Simulation summary

Ca3SnPb2Se6 (space group C2/m) by DFT-PBEsol → transverse speed of sound in a polycrystal 2.257 km/s, elastic Debye temperature 250.1 K
Ca6Bi3IBr2 (space group C2/m) by DFT-PBEsol → transverse speed of sound in a polycrystal 1.667 km/s, elastic Debye temperature 173.1 K
K2Li4AsSb (space group Pmm2) by DFT-PBEsol → transverse speed of sound in a polycrystal 2.213 km/s, elastic Debye temperature 250.2 K
RbMgAsBr3Cl3 (space group P1) by DFT-PBEsol → transverse speed of sound in a polycrystal 1.410 km/s, elastic Debye temperature 148.8 K
RbKH2Cl4 (space group I422) by PET-OMat-S+D3(BJ) (machine-learned potential) → transverse speed of sound in a polycrystal 1.798 km/s, elastic Debye temperature 205.0 K
YInSc2Ga2N6 (space group Cm) by DFT-HSE06 → transverse speed of sound in a polycrystal 3.746 km/s, elastic Debye temperature 535.9 K
Y2Sc4In2PN (space group I4/mmm) by DFT-HSE06 → transverse speed of sound in a polycrystal 3.526 km/s, elastic Debye temperature 415.0 K
MnAlH6 (space group R-3) by DFT-PBEsol → transverse speed of sound in a polycrystal 2.663 km/s, elastic Debye temperature 462.4 K